Computed values

According to HSE06-D3(BJ)//r2SCAN+rVV10 with a ωB97M-V cluster correction, the reaction Ge-O-H* + GaMe3 → Ge-O-GaMe2* + CH4 (next cycle's ligand exchange; following O-H* + GeCl4 → O-GeCl3* + HCl and then O-GeCl3* + H2O → O-GeCl2(OH)* + HCl and then O-GeCl2(OH)* + H2O → O-GeCl(OH)2* + HCl and then O-GeCl(OH)2* + H2O → O-Ge(OH)3* + HCl; the grafted Ge is bonded to one O of the surface) on α-cristobalite SiO2(101) with 4.9 single silanols per nm² (1.63 nm² cell) (remark: r2SCAN+rVV10 missed its lab check on barriers) has a ΔE‡ relative to the adsorbed reactants of 0.92 eV, a saddle-point energy relative to the reactant asymptote of 0.05 eV, a backward activation energy from the adsorbed product complex of 1.65 eV and an effective barrier with desorption included (largest climb from any state to a later one along the reaction path) of 0.92 eV.